Computed values

With vdW-DF3-opt2, we obtain for orthorhombic AgCuSb2Te2S2 (Pmn2_1) a net magnetic moment of 0.00 μB per atom.
Calculations on trigonal MnGeTeO6 (P-31c) with r2SCAN+U+rVV10 yield a net magnetic moment of 0.00 μB per atom.
Calculations on orthorhombic GaAsSe (Pbam) with r2SCAN yield a bulk modulus of 17 GPa.
With r2SCAN, we obtain for trigonal SrCuSb2O5 (P-31m) a volume of 16.0 Å³ per atom.